* alpha-Al2O3 (R-3c, #167), vanadium incorporated on the aluminum sublattice, charge-neutral, N↑ − N↓ = 2: HSE06 V–O distance to the 3 nearest O neighbors 1.94 angstrom, radial force constant kr between V and each of its 3 nearest O neighbours 8.7 eV/Å², distance from V to each of its 4th through 6th closest O neighbors 2.03 angstrom, bond-stretching force constant k between V and its 4th through 6th closest O atoms 5.5 eV/Å²